Computed values

A neutral C vacancy (V_{C}) (site 2 of 3) in monoclinic Ti6C5F in C2/m, no. 12 (vs. pure elements, 36 atoms/cell) was studied in HSE06 (remark: doubtful: it includes the strain energy of another functional's geometry), where its defect formation energy equals 2.28 eV.

Within HISS, the (100) surface of tetragonal RbNa2NiO2 in I4/mmm, no. 139 (d_slab = 4.6 Å) is found to have a largest spin moment on one atom of 0.951 μB.

A Tl-for-In substitution (Tl_{In}) (site 2 of 3) in tetragonal In2GaAlSb4 in P-4m2, no. 115 (substitution level 1/8) was studied in PBEsol, where its calculated gap between filled and empty levels equals 0.000 eV.

Within TASK, tetragonal SrCaMo2O8 in I-4, no. 82 is found to have a mean electron mass of 3.11 m_e.

Within r²SCAN, the (110) surface of monoclinic Sc8RuCu2 in C2/m, no. 12 (d_slab = 4.5 Å) is found to have a mean distance to the nearest neighbour of 2.544 Å, a distance between the film's outermost nuclei of 3.856 Å and a shortest distance between two atoms of 2.475 Å.

Within r²SCAN, a slab cut parallel to the (0001) plane of Nb4W3 (approximately 13 Å thick, {111} in cubic notation, with vanadium replacing the outermost tungsten) is found to have a calculated band gap of 0.00 eV.

cubic AgSbH6 in Fm-3m, no. 225 was studied in HSEsol, where its calculated band gap equals 0.00 eV.

A neutral Zn vacancy (6-fold site) in NiZn2O4 in Imma (28-atom cell) was studied in HSE06, where its density of states within about 0.4 eV of the Fermi level equals 0.172 states/eV per atom.

Within HSEsol+SOC, the (11-20) surface of HfTiNbN3 in P3m1 (9.3 Å film) is found to have a density of states within about 0.2 eV of the Fermi level of 0.318 states/eV per atom.

Within PBEsol, orthorhombic Ba4SeTe3 in Cmmm, no. 65 is found to have a calculated band gap of 1.47 eV.

A neutral Te vacancy (V_{Te}) (6-fold site) in a sheet of ScTe3 (32-atom simulation cell) was studied in r2SCAN+SOC (remark: doubtful), where its work function equals 4.85 eV.

Within HSE06, rhombohedral Sr2Bi2NiTe2O12 in R-3, no. 148 is found to have an energy of formation of -1.64 eV/atom.

A slab cut parallel to the (010) plane of Co5NiGa6 (approximately 12 Å thick, {110} in cubic notation, with ruthenium replacing the outermost cobalt) was studied in HSE06, where its work function equals 4.73 eV.

orthorhombic Cu3GeO4 in Pmn2_1, no. 31 was studied in HSE12 (remark: doubtful), where its calculated band gap equals 0.98 eV.

Within MACE-MPA-0 (machine-learned potential), tetragonal MgNiP in P4/nmm, no. 129 is found to have an elastic constant C44 of 37.97 GPa, a Poisson's ratio (Hill average) of 0.327, a longitudinal speed of sound in a polycrystal of 6.008 km/s, a transverse speed of sound in a polycrystal of 3.045 km/s and an elastic Debye temperature of 419.2 K.

A two-dimensional crystal of MgSnSi2O6 was studied in r²SCAN (remark: doubtful), where its ionization energy equals 4.80 eV.

The (110) surface of clinopyroxene LiFeSi2O6 in C2/c, no. 15 (d_slab = 12.6 Å) was studied in r2SCAN+rVV10 (remark: not the ground state), where its largest spin moment on one atom equals 4.019 μB.

Within optB88-vdW, an Au-for-Rh substitution (Au_{Rh}) in tetragonal RhPt3 in I4/mmm, no. 139 (substitution level 1/8) (remark: doubtful: it includes the strain energy of another functional's geometry) is found to have a substitution energy of 0.49 eV.

The (0001) surface of rhombohedral La2O3 in R-3c, no. 167 (d_slab = 5.1 Å) was studied in r²SCAN, where its surface energy equals 0.96 J/m2.

A neutral Fe vacancy in V2WFe in Fm-3m (32-atom cell, from the pure elements) was studied in MACE-MPA-0 (machine-learned potential), where its defect formation energy equals 3.15 eV.

The (10-10) surface of rhombohedral Mg2Au4CuSn in R-3m, no. 166 (d_slab = 6.6 Å) was studied in HSE06, where its work function equals 4.27 eV.

Within PET-OMAD-S (machine-learned potential), a neutral Hf-on-Re antisite (next to 6 Hf and 6 Re) in Hf9Re4O3 in P63/mmc (32-atom cell, from the pure elements) is found to have a defect formation energy of 0.59 eV.

Within PBEsol, a slab cut parallel to the (0001) plane of MnIr2Al4 (slab thickness of about 13 Å, indexed in the ordered cell, Al atoms nearest the surface replaced with Ga) is found to have a work function of 4.49 eV.

Within PBEsol, the (010) surface of monoclinic CaAl2O4 in P2_1/m, no. 11 (d_slab = 5.7 Å) is found to have a surface energy of 1.07 J/m2.